Simulation summary

tetragonal Zn3CuRb4F12 (I4/mmm) was studied in r2SCAN+U, where its abs(CQ) for Cu equals 154 MHz and its highest NQR transition frequency for Cu equals 77.1 MHz.
orthorhombic Pd3La2Ge (Fmmm) was studied in r²SCAN, where its real permittivity ε′ at 633 nm equals -1.7 and its optical dielectric constant (imaginary part, 633 nm) equals 14.
tetragonal Al7CuSr2 (P-4m2) was studied in r²SCAN, where its DOS at the Fermi level equals 0.26 per eV per atom.
tetragonal AgGaCl4 (silver tetrachlorogallate) (I-4) was studied in r2SCAN+rVV10, where its C16 equals -2.5 GPa.